With PBEsol at r²SCAN's lattice, we obtain for the C_{O}-C_{O} complex in corundum (Al2O3) (charge 0, C1 symmetry) a bond length C-C (at the defect) of 1.435 Å.
Calculations on C on S's site next to C on S's site in 2H-WS2 (space group P63/mmc) (2H polytype, at the measured lattice, charge 0, D3h symmetry) with HSE06 hybrid DFT yield a bond length C-C (at the defect) of 1.760 Å.
With PBEsol at r²SCAN's lattice, we obtain for the C_{i}-Ti_{Si} complex in 4H-SiC (4H polytype, charge -1, Cs symmetry) a bond length C-C (at the defect) of 1.384 Å.
Calculations on a C atom (in C6H6N; bonded to 2 C and N) of reacted aniline (split into C7H9N (with CH3 from the slab, with no bond to the surface) and H (on O)) on OCH3-functionalized α-cristobalite SiO2(101) (4.9 groups/nm²) (coverage 0.61 per nm²) with r²SCAN+rVV10 (remark: other products may be lower) yield a bond length C-C of 1.40 Å, a bond length C-N of 1.40 Å and a height above the adsorbate-free surface's top heavy atom of 1.8 Å.
Calculations on the C_{i}-C_{i} complex in cubic C (space group Fd-3m, no. 227) (charge -1, C1 symmetry) with PBEsol at r²SCAN's lattice yield a bond length C-C (the shortest at the defect) of 1.290 Å and a bond length C-C (the 2nd shortest at the defect) of 1.359 Å.